With HISS, we obtain for Pb₄Se₂SnTe₃ in Imm2, No. 44 a computed smallest direct gap of 0.816 eV.
Calculations on a Pb₄Se₃Te(100) slab in Imm2, No. 44 (15.5 Å thick layer) with r2SCAN yield a computed smallest direct gap of 0.790 eV.